Simulation summary

vapor-phase ligand metathesis of NiCl2 with Zn(C2H5)2 giving Ni(C2H5)Cl and Zn(C2H5)Cl by ωB97X-D3(BJ) -> Ni-C bond length in the first product (bond formed by the reaction) 1.84 Å, Mayer bond order of the first product's new nickel–carbon bond 1.03, charge on Ni in the first product from Hirshfeld population analysis 0.14 e, Zn–Cl internuclear separation for the new bond in the second-listed product 2.11 Å, Zn–Cl Mayer bond order in the second product (new bond) 1.02, Hirshfeld partial charge q(Zn) in the second product 0.50 e